rhombohedral Ba2SrMn2O8 in R-3m by r2SCAN+rVV10 (remark: doubtful: the cell and its end members may not have kept one structure) => mixing enthalpy with respect to R-3m Ba3Mn2O8 and R-3m Sr3Mn2O8 14.71 meV atom⁻¹